Computed values

## CsRbB₂H₈ (space group P3̄m1)
r2SCAN meta-GGA results
VB1–VB2 splitting: 0.00 eV

## C₁₂H₁₆CdK₂N₁₂O₁₆ (space group C2/m)
r2SCAN+rVV10 results
VB1–VB2 splitting: 0.01 eV

## BiNa₂RbF₆ (space group R3)
r2SCAN meta-GGA results
VB1–VB2 splitting: 1.23 eV

## Bi₂OS₂ (space group P4/nmm)
r2SCAN+rVV10 results
VB1–VB2 splitting: 0.00 eV

## CsKTlBi (space group F-43m)
r2SCAN+rVV10 results
VB1–VB2 splitting: 1.60 eV

## Sc₂CaO₄ (space group Cmcm)
r2SCAN meta-GGA results
VB1–VB2 splitting: 0.12 eV

## NaHgAuS2 (space group Pccm)
r2SCAN+rVV10 results
VB1–VB2 splitting: 0.11 eV

## Ga₂Ca₃As₄ (space group C2/c)
r2SCAN meta-GGA results
VB1–VB2 splitting: 0.49 eV

## Zn₃Cs₂GeP₄ (space group C222)
r2SCAN+rVV10 results
VB1–VB2 splitting: 0.00 eV

## Ti₆Ca₂O₁₁N₂ (space group Cm)
r2SCAN meta-GGA results
VB1–VB2 splitting: 0.44 eV

## Ba₄GeSi (space group R3̄m)
r2SCAN meta-GGA results
VB1–VB2 splitting: 0.00 eV

## Sn₂Pt₂TiZr (space group Pm)
r2SCAN meta-GGA results
VB1–VB2 splitting: 0.00 eV

## VCuK₂S₄ (space group Fddd)
r2SCAN+rVV10 results
VB1–VB2 splitting: 0.00 eV

## VRb₅O₄F₂ (space group Amm2)
r2SCAN meta-GGA results
VB1–VB2 splitting: 0.01 eV

## W₃Se₄S₂ (space group P6̄m2)
r2SCAN+rVV10 results
VB1–VB2 splitting: 0.14 eV

## TaGaCa₂O₆ (space group P2₁/c)
r2SCAN meta-GGA results
VB1–VB2 splitting: 0.00 eV